Simulation summary

Compound  Case  Theory  Remark  Result
amorphous Al2O3 between Mo(110) electrodes  Mo atom (bonded to 1 O at 2.27 Å, 8 Mo at 2.61 to 3.21 Å and 1 Al at 2.78 Å; in the electrode's outer plane) in a stack  r2SCAN ΔSCF  atoms' shifts narrowly missed their lab check; one small model of the interface; the stack has a lower, rebuilt form  Mo 3d5/2 BE (vs. E_F, calibrated to one measured line) 227.88 eV; ΔBE (Mo 3d, vs. electrode-interior mean) -0.20 eV
bare (110)-oriented molybdenum surface  surface Mo atom (bonded to 10 Mo, and to F of the adsorbate; level with the adsorbate-free surface's top heavy atom; one of 7 alike) beside reacted ClF3 (split into Cl (on Mo) and 3 × F (on Mo)), coverage 0.89 per nm²  r2SCAN ΔSCF on r2SCAN+rVV10 geometries  its lab check passed, but had no case like this; other products may be lower  Mo 3d5/2 BE (vs. E_F, one-point calibration to experiment) 227.86 eV; Mo 3d5/2 CLS relative to the substrate component -0.03 eV; initial-state contribution to the Mo 3d5/2 core-level shift relative to the substrate peak 0.06 eV; ΔBE_final(Mo 3d5/2) vs. substrate peak -0.09 eV
(101) face of alpha-cristobalite SiO₂ carrying 4.9 hydroxyls per square nanometre as single silanols  Mo atom (in Cl3H2MoO2; bonded to 2 O and 3 Cl, and to O of the surface) of the adsorbed product of the step O-MoOCl3* + H2O → O-MoCl3(OH)2* (earlier: MoOCl4 binds at O-H and loses Cl as HCl), coverage 0.61 per nm²  HSE06 ΔSCF on r2SCAN+rVV10 geometries  its lab check passed, but had no case like this; its calibration, in a metal, may not carry over; the product may have lower forms; less sure, as electrons probably drifted into a level that the hole pulls down; functionals disagree widely; less sure for a transition metal in a compound  binding energy E_b of the molybdenum 3d5/2 level with respect to the vacuum level of the surface without adsorbates (calibrated to one measured line) 240.51 eV
Mo(110)/a-SiO₂/Mo(110) stack with 1.8 extra O atoms per nm²  Mo atom (bonded to 14 Mo at 2.72 to 3.20 Å; 4.4 Å into the electrode from the electrode's outer plane) in a stack  r2SCAN ΔSCF  atoms' shifts narrowly missed their lab check; one small model of the interface; the stack has a lower, rebuilt form  Mo 3d5/2 BE (vs. E_F, calibrated to one measured line) 228.07 eV; ΔBE (Mo 3d, vs. electrode-interior mean) 0.00 eV
bare Ru(0001)  Mo atom (in ClMoO2; bonded to 2 O and Cl, and to Ru of the surface) of the adsorbed product of the step MoO2Cl2 → MoO2Cl* + Cl*, coverage 0.99 per nm²  PBEsol ΔSCF on r2SCAN+rVV10 geometries  its lab check passed, but had no case like this; its calibration, in a metal, may not carry over; the product may have lower forms; less sure for a transition metal in a compound  Mo 3d5/2 BE (vs. E_F, one-point calibration to experiment) 229.22 eV
(0001)-oriented β-Si₃N₄ with surface concentrations of 6.0 × 10¹⁴ NH₂/cm² and 6.0 × 10¹⁴ NH/cm²  Mo atom (in F5Mo; bonded to 5 F, and to N of the surface) of the adsorbed product of the step N-H* + MoF6 → N-MoF5* + HF, coverage 0.67 per nm²  r2SCAN ΔSCF on r2SCAN+rVV10 geometries  its lab check passed, but had no case like this; its calibration, in a metal, may not carry over; the product may have lower forms; less sure, as electrons probably drifted into a level that the hole pulls down; functionals disagree widely; less sure for a transition metal in a compound  binding energy E_b of the molybdenum 3d5/2 level with respect to the vacuum level of the surface without adsorbates (calibrated to one measured line) 236.44 eV